DFT results

[TASK on r²SCAN geometries] α-Ga2O3 (R-3c) doped with Ti on 1.56% of the Ga sites (6.5×10²⁰ cm⁻³), periodic array of neutral dopants, undoped r2SCAN lattice, site symmetry 1, no SOC (remark: not checked against measurements; another form is close in energy, and other methods may prefer it): mean energy of the third-lowest majority-spin Ti d level in the conduction band (above the valence band edge) = 7.45 eV, bottom of the third-lowest majority-spin Ti d level in the conduction band (above the valence band edge) = 7.41 eV, top of the third-lowest majority-spin Ti d level in the conduction band (above the valence band edge) = 7.48 eV, filling of the third-lowest majority-spin Ti d level in the conduction band = 0.0 %, share on Ti of the third-lowest majority-spin Ti d level in the conduction band = 52 %